With B3LYP-D4/C-PCM with 12 explicit outer waters, we obtain for the monocation [Cd(NO₃)(H₂O)₅]⁺ in water solution (octahedral, singlet, ligand bound by 1 O; ligand, in any protonation state: nitrate) an average Cd–O bond distance to the ligand of 2.500 angstrom, an average Cd–OH₂ bond length of 2.347 angstrom, a number of hydrogen bonds donated to outer-sphere water molecules of 10 and a number of hydrogen bonds accepted from outer-sphere water molecules of 5.